{"compound": "NaCl-type InTe", "system": "P = 2 GPa", "method": "PBE+D3", "remark": "without LO-TO splitting", "top zone-centre optical mode [cm^-1]": 92}